## reaction Ru(dmpd)* + O* → Ru(CH3C(CH)CHC(CH2)CH3)* + OH* on Ru(10-15), dmpd: 2,4-dimethylpentadienyl
rev-vdW-DF2 results
remark: this method missed its lab check
activation barrier from reactants adsorbed at infinite separation: 1.71 eV